r2SCAN meta-GGA run on ScMn3Si in Fm-3m finished: net magnetization = 0.0 μ_B/atom
r2SCAN+rVV10 run on Hf4S5 in Pmn21 finished: net magnetization = 0.0 μ_B/atom
r2SCAN+rVV10 run on Ta3Al3Bi4 in Cm finished: net magnetization = 0.0 μ_B/atom
r2SCAN+rVV10 run on RhGa3P2 in P63/mmc finished: net magnetization = 0.0 μ_B/atom
r2SCAN meta-GGA run on barium zirconium borate in P21/m finished: net magnetization = 0.0 μ_B/atom
r2SCAN+rVV10 run on Co2FeRuS5 in P21 finished: net magnetization = 0.0 μ_B/atom
r2SCAN+U+rVV10 run on Mn7SF12 in P1 finished: net magnetization = 0.2 μ_B/atom
r2SCAN meta-GGA run on HfCrSn2 in I4/mmm finished: net magnetization = 0.0 μ_B/atom
r2SCAN meta-GGA run on CaPtGa2O5 in P2/m finished: net magnetization = 0.0 μ_B/atom
r2SCAN meta-GGA run on Ca7Ni13 in Pmna (remark: the magnetic order is undecided) finished: net magnetization = 0.1 μ_B/atom
r2SCAN meta-GGA run on Ni3SiH in Pm-3m finished: net magnetization = 0.0 μ_B/atom
HSE06 hybrid DFT run on Na21CaZr12O35(NO2) in Cm finished: net magnetization = 0.0 μ_B/atom